Computed values

formula	symmetry	case	method	remark	formation energy from the elements [eV/atom]
TaNbSnTe6	Cm	-	DFT (LDA)	-	-0.29
Pb2CdI6	P-31m	isolated sheet, thickness 1 layer	r2SCAN+D3(BJ)	-	-0.91
InSb5Te9	P3m1	-	r2SCAN+rVV10	-	-0.17
MgHfPt2Bi2	I-42d	-	r2SCAN-L	doubtful: it includes the strain energy of another functional's geometry	-0.62
ordered Rb0.5K0.5CO	Cmcm	-	DFT-HSE06	-	-0.85
TbIr2B2	Fddd	-	DFT-r2SCAN	-	-0.84
AgSbF6	Fm-3m	-	DFT-HSE06	doubtful: it includes the strain energy of another functional's geometry	-2.14
Fe13SnGe2	P4/mmm	-	PET-OMat-S (machine-learned potential)	-	-0.02
Sc3Pt2Ag3	P-62m	-	AM05	doubtful: it includes the strain energy of another functional's geometry	-0.67
Ti2PdNi2	P4/mbm	-	r2SCAN+rVV10	doubtful: it includes the strain energy of another functional's geometry	-0.51
Nb6WRh	I4/mmm	-	r2SCAN+SOC	doubtful: it includes the strain energy of another functional's geometry	-0.14
TaNbIrAl3	P63mc	-	BEEF-vdW	-	-0.61
Tl2MnCl2Br4	I4/mmm	-	DFT-HSE06	-	-0.92
Zr3Ta3Ir2	R32	-	BEEF-vdW	-	-0.40
HfVTa4Si4	P4/m	-	mBEEF	-	-0.51
RbMnVBr6	P312	-	vdW-DF-cx	doubtful: it includes the strain energy of another functional's geometry	-1.32
HfZr2Ni3Ga3	Amm2	-	MS-B86bl	doubtful: it includes the strain energy of another functional's geometry	-0.71
SrCaAuN	Cmcm	-	DFT-PBEsol	-	-0.77
Hf3Ir3Co3Al2In	Imm2	-	vdW-DF2	doubtful: it includes the strain energy of another functional's geometry	-0.64
Mn3Co5	Pmm2	-	rev-vdW-DF2	doubtful: it includes the strain energy of another functional's geometry	-0.01
Ba2MgSn2	C2/m	-	PET-OMat-S (machine-learned potential)	-	-0.60
Na2PdNiO4	P2/m	-	BLYP	doubtful: it includes the strain energy of another functional's geometry	-1.11
La3Zn2	I4/mmm	-	DFT-r2SCAN	-	-0.27
SrAgGe3	I4mm	-	MS-B86bl	doubtful: it includes the strain energy of another functional's geometry	-0.33